Simulation summary

crystal & system & theory & remark & log10 of net reaction events per site per second at 150 °C, disregarding competing reactions & log10 of net reaction events per site per second at 250 °C, disregarding competing reactions & log10 of net reaction events per site per second at 350 °C, disregarding competing reactions \\
\hline
methylated amorphous SiO2 (a model of SiOCH), with 2.8 Si-CH3 and 1.4 OH per nm² & reaction O-H* + Ru(tmm)(CO)3 → O-Ru(CO)3(tmm·H)* (Ru(tmm)(CO)3 = tricarbonyl(trimethylenemethane)ruthenium) at a full inhibitor layer of (3-aminopropyl)triethoxysilane (bound by APTES + H* → SiC7H18NO2* + C2H6O; 0.7 per nm²), 1.45 nm² cell, gas at 10 Pa & transition-state theory on ωB97M-V//r2SCAN+rVV10 & not checked against measurements; one patch of a glass that a learned potential made; the product can fall back, so it assumes a further step that takes 1 s; the slab may have a lower form; with estimated vibrations & -14.0 & -12.4 & -12.6 \\